## ZrSSe (P3m1), two-dimensional structure, 1 layer thick
HSE06@PBE results
E_vac − E_VBM: 6.3 eV

## cadmium metastannate(100) slab (C2/m), film 5.8 angstroms in thickness
optB88-vdW results
E_vac − E_VBM: 7.1 eV

## strontium iodide(001) slab (Pnma), film 17.0 angstroms in thickness
PBE0@PBE results
E_vac − E_VBM: 7.0 eV

## Pb2SSe (R-3m), (11-20) surface, 8.5 Å film
DFT-PBEsol results
E_vac − E_VBM: 4.7 eV

## ZrTiO4 (Pc), (010) surface, 5.0 Å film
DFT-PBE results
E_vac − E_VBM: 7.6 eV

## magnesium metavanadate(010) slab (C2/m), film 6.9 angstroms in thickness
DFT-PBEsol results
E_vac − E_VBM: 7.5 eV

## wurtzite InAs (P63mc), (10-10) surface, 18.7 Å film
DFT-PBE results
E_vac − E_VBM: 4.8 eV
experiment: InAs (F-43m): ionisation energy 5.3 eV (photoemission threshold)

## Ga2SeS (P3m1), sheet, 1 layer
r2SCAN+D3(BJ) results
remark: doubtful
E_vac − E_VBM: 6.2 eV

## coccinite (mercury(II) iodide), two-dimensional structure, 2 layers thick
r2SCAN+D3(BJ) results
E_vac − E_VBM: 6.3 eV

## ordered Mg0.25Cd0.25Zn0.5S(11-20) slab (P3m1), film 7.9 angstroms in thickness
DFT-PBE results
E_vac − E_VBM: 6.2 eV

## alpha-quartz beryllium fluoride(0001) slab, film 10.4 angstroms in thickness
DFT-PBEsol results
E_vac − E_VBM: 9.6 eV

## ordered ZrS0.5SeTe0.5, two-dimensional structure
r2SCAN+rVV10 results
E_vac − E_VBM: 5.4 eV

## K3P (P63/mmc), (0001) surface, 19.4 Å film
PBE0@PBE results
E_vac − E_VBM: 2.9 eV

## cubic barium chloride(110) slab, film 15.5 angstroms in thickness
DFT-PBE results
E_vac − E_VBM: 6.2 eV

## theta-Al2O3 (C2/m), (001) surface, 10.9 Å film
DFT-PBEsol results
E_vac − E_VBM: 6.7 eV

## TaWN2 (P3m1), (11-20) surface, 6.1 Å film
DFT-PBEsol results
E_vac − E_VBM: 4.0 eV

## InGaS2, neutral S vacancy (next to 3 In) in a sheet, 36-atom cell
DFT-PBEsol results
remark: doubtful
E_vac − E_VBM: 5.9 eV

## CsI (Fm-3m), (001) surface, 11.7 Å film
DFT-PBE results
E_vac − E_VBM: 5.1 eV
experiment: CsI (Pm-3m): ionisation energy 6.45 eV (photoelectric threshold)

## alpha-stannous oxide, two-dimensional structure, 4 layers thick
rev-vdW-DF2 results
E_vac − E_VBM: 4.4 eV
experiment: SnO (P4/nmm): ionisation energy 4.65 eV (film, p-type, measured in air, photoelectron spectroscopy in air)

## GeBiSbTe4, two-dimensional structure
DFT-PBE results
remark: doubtful
E_vac − E_VBM: 5.2 eV

## rutile-type silicon dioxide(100) slab, film 8.4 angstroms in thickness
HSE06@PBE results
E_vac − E_VBM: 10.1 eV
experiment: SiO2 (amorphous): ionisation energy 9.4 eV

## ordered Sn0.5Ge0.5Bi2Te4 (C2/m), two-dimensional structure, 1 layer thick
rev-vdW-DF2 results
E_vac − E_VBM: 5.2 eV

## ScZnAlO4(11-20) slab (R3m), film 6.4 angstroms in thickness
DFT (r2SCAN) results
E_vac − E_VBM: 6.4 eV

## delafossite copper indium oxide(11-20) slab (R-3m), film 5.0 angstroms in thickness
PBE+D3 results
E_vac − E_VBM: 4.7 eV